Simulation summary

Formula, Symmetry, Case, Functional, Remark, Result
BaSrZrSnO₆, P4₂/mmc, -, rigid-ion Morse (force field), -, transverse elastic wave velocity in the polycrystal 3.880 km/s; Debye temperature (elastic) 530.9 K
K2CaC2O6, R-3m, +3% biaxial strain in the (0001) plane, PBE+D4, -, electron band mass 0.95 m₀
Rb₃CoF₅, P4/mbm, -, PBE+U, -, net magnetic moment μ 0.33 μB/atom
CsCaBr₃, P6₃/mmc, -, DFT (PBEsol), without LO-TO splitting, highest optical phonon frequency at Γ 281 1/cm